Task: estimate the HSE06 result for an O vacancy with added 2 H near the interface of Al2O3 on GaN(0001) (2.7 Å into the amorphous Al2O3 from interface 1, the Ga face, (0001), of GaN against Al2O3) (remark: one site in one model; this method missed its lab check).
Answer: (+2/0) charge transition level above the VBM of GaN 2.32 eV

Q: What does HISS give for a Ga dangling bond (backed by three N) with added SH near the interface of Si3N4 on the polar faces of GaN (0.6 Å into the GaN from interface 1, the Ga face, (0001), of GaN against Si3N4) (remark: one site in one model; a metastable level in HSE06; a lower structure may be missing; the passivant also bonds to other atoms; a nearby site is lower; a lower state of another sort isn't counted; its depth differs with its charge; the same calculation in HSE06 missed its lab check)?
A: The (+2/+1) charge transition level above the VBM of GaN is 1.51 eV.